First-principles data

Task: estimate the GGA-PBEsol result for cubic CsHfF3 [Pm-3m, No. 221].
Answer: lowest optical phonon at the zone centre (negative if imaginary) 65.57 cm⁻¹

Task: estimate the GGA-PBE result for rhombohedral ZnHgTe2 [R3m, No. 160] (ε_biax = -2% in the (0001) plane).
Answer: lowest optical phonon at the zone centre (negative if imaginary) 27.29 cm⁻¹

Q: What does GGA-PBE give for NiCu2Zn [P4/mmm] (+1.5% uniaxial strain along [001])?
A: The lowest optical phonon at the zone centre (negative if imaginary) is 154.8 cm⁻¹.

Task: estimate the GGA-PBEsol result for Mg2ZnO3 [I4/mmm].
Answer: lowest optical phonon at the zone centre (negative if imaginary) 159.7 cm⁻¹, mean electronic relative permittivity 3.840, long-wavelength refractive index (mean over directions) 1.960 and birefringence (extraordinary less ordinary index) -0.027

Q: What does GGA-PBE give for cubic Mg3PbS4 [Pm-3m, No. 221]?
A: The lowest optical phonon at the zone centre (negative if imaginary) is 68.35 cm⁻¹.

Q: What does PBE+D3(BJ) give for tetragonal barium tetrafluorostannate (under uniaxial strain of +1% in the [110] direction)?
A: The lowest optical phonon at the zone centre (negative if imaginary) is 33.12 cm⁻¹, the mean electronic relative permittivity is 3.160 and the long-wavelength refractive index (mean over directions) is 1.778.

Task: estimate the PET-OMat-S (machine-learned potential) result for rhombohedral CrCo3Si4 [R3, No. 146].
Answer: lowest optical phonon at the zone centre (negative if imaginary) 175.6 cm⁻¹

Task: estimate the GGA-PBEsol result for a sheet of HfSiTe.
Answer: lowest optical phonon at the zone centre (negative if imaginary) 59.69 cm⁻¹

Q: What does PET-OMat-S (machine-learned potential) give for orthorhombic La3Ru4Fe4B6 [Fmm2, No. 42]?
A: The lowest optical phonon at the zone centre (negative if imaginary) is 56.52 cm⁻¹.

Q: What does SevenNet-0 (machine-learned potential) give for WZrSi2 [Pmc21]?
A: The lowest optical phonon at the zone centre (negative if imaginary) is 86.89 cm⁻¹.

Task: estimate the rev-vdW-DF2 result for CdI2-type titanium ditelluride (ε_biax = -2.4% in the (0001) plane).
Answer: lowest optical phonon at the zone centre (negative if imaginary) 99.15 cm⁻¹

Task: estimate the GGA-PBEsol result for tetragonal TeSe [P4/mmm, No. 123] (uniaxial [110] strain of -2.25%, laterally clamped).
Answer: lowest optical phonon at the zone centre (negative if imaginary) 87.23 cm⁻¹

Measurements on KTa0.5Nb0.5O3 (alloy) find a refractive index of 2.275 (film, at 488 nm).
Q: What does GGA-PBEsol give for K2TaNbO6 [P4/mmm]?
A: The lowest optical phonon at the zone centre (negative if imaginary) is -172.5 cm⁻¹, the mean electronic relative permittivity is 6.019 and the long-wavelength refractive index (mean over directions) is 2.454.

Task: estimate the GGA-PBEsol result for tetragonal KCuTiN2 [P-4m2, No. 115] (ε_biax = +1% in the (001) plane).
Answer: lowest optical phonon at the zone centre (negative if imaginary) 89.27 cm⁻¹

Q: What does GGA-PBE give for trigonal SnGe2Te3 [P3m1, No. 156]?
A: The lowest optical phonon at the zone centre (negative if imaginary) is 47.14 cm⁻¹.

Task: estimate the SevenNet-0 (machine-learned potential) result for pyrochlore Lu2Hf2O7 [Fd-3m].
Answer: lowest optical phonon at the zone centre (negative if imaginary) -50.70 cm⁻¹